{"formula": "AgPt(10-11)", "sg": "R-3m", "case": "film thickness 7.2 Å", "xc": "MS-PBEl", "work function [eV]": 4.79}